DFT results

Compound, Space group, Theory, Result
trigonal AmK3O6Sb2, #164, DFT (r2SCAN), n-type DOS effective mass 1.8 m_e; effective density of states in the conduction band at 300 K 5.9e+19 cm⁻³; separation between the lowest conduction band and the next one of the same spin 1.11 eV; energy separation to the opposite-spin conduction band minimum 1.00 eV; hole effective mass 8.0 m_e; density of states effective mass of holes 8.6 m_e
monoclinic Na5NbO5, #15, DFT (r2SCAN), n-type DOS effective mass 0.57 m_e; effective density of states in the conduction band at 300 K 1.1e+19 cm⁻³; E_CB2 − E_CB1 0.75 eV; hole effective mass 11 m_e; density of states effective mass of holes 11 m_e; effective density of states at the valence band edge at 300 K 8.9e+20 cm⁻³